formula	space group	case	functional	remark	result
V2AlC	P63/mmc	Ni migration by the vacancy mechanism, on Al's site, paired with a vacancy of Al	RPBE on r2SCAN geometries	the same calculation in r2SCAN missed its lab check	activation energy for diffusion with a frozen-in vacancy concentration 0.90 eV
copper	Fm3̄m	Bi solute atom at the (100) surface, unreconstructed vicinal (9 1̄ 1) surface, steps along [011], terrace width 11.4 Å, one Bi per 7.6 Å of step length, relative to Bi substituting for a surface-layer Cu atom at the terrace center	DFT-PBEsol	not checked against measurements	substitutional site energy at a step-edge Cu position -0.16 eV; energy of the adatom site at the step, with the extra Cu atom at its bulk chemical potential -0.03 eV; site energy of the solute adsorbed on the terrace, with a bulk reservoir for the extra copper atom 0.30 eV
wurtzite zinc monoxide	-	Cu_Zn–S_O, charge +2, spin 1/2, about C1 symmetry, nucleus: Cu with 2 O at 1.82 Å, 1 S at 2.18 Å and 2 Zn at 2.59 to 2.72 Å, part of the defect and with the most spin	DD-PBE0 on HSE06 geometries	-	local spin population from Voronoi analysis 0.550 electrons
nickel monoaluminide	Pm3̄m	defect complex of Si_Al with off-centre O_Ni, CsCl-type, supercell with 108 lattice sites, 3.29 Å apart after relaxation, sites 2.48 Å apart in the perfect lattice, no host neighbours in common, O next to 4 Al and 1 Ni atoms	PBEsol on rescaled r2SCAN geometries	not checked against measurements; may include binding to the vacancy beside O	binding energy Eb (positive values indicate an attractive interaction) -0.021 eV